Formula	Space group	System	Theory	Remark	Result
SnZr3	Cmcm, #63	-	DFT (PBEsol)	-	density of electronic states g(E) within roughly 0.2 eV on either side of the Fermi level 0.967 states/eV per atom
BaLaCuS3	P21/m	-	BEEF-vdW	-	hole effective mass (harmonic mean over directions) 1.655 m0
InMn4Hf	F-43m, #216	Ta on the Hf site, 1 in every 4 substituted	r2SCAN meta-GGA	-	a 7.402 Å; average bond length at the dopant site (16 nearest neighbors) 3.078 Å; change in average atomic volume -0.554 %
La8Ge5Sb	I-4, #82	neutral La monovacancy (9-fold site), vs. pure elements, 28 atoms/cell	r²SCAN+SOC	doubtful: it includes the strain energy of another functional's geometry	formation energy E_f 2.66 eV